Computed values

KB3H8 in P21/m / HSE06 / electronic permittivity 2.47 / refractive index 1.57 / birefringence 0.076 / reflectance below the gap 0.049 / electronic polarisability 9.24 Å³ per formula unit
MgMnN2 in R-3m, at 600 K / r2SCAN / lattice thermal conductivity 14 W/(m K) / isotopically pure lattice thermal conductivity 15 W/(m K) / lattice thermal conductivity in 100 nm grains 11 W/(m K) / lattice thermal diffusivity 3.5 mm²/s / isochoric heat capacity 4.16 MJ/(m³ K) / heat capacity weighted anharmonic linewidth percent of frequency 1.7